| crystal | case | method | bond distance of the new B-Si bond in the product state [Å] | bond distance of the new Cl-Si bond in the product state [Å] |
|---|---|---|---|---|
| otherwise H-covered Si(110) | reaction BCl3(g) → BCl2* + Cl* (dissociative adsorption) at two top atoms that surface each other across a trough (bare Si and bare Si), 1.25 nm² cell | r²SCAN+rVV10 | 2.03 | 2.10 |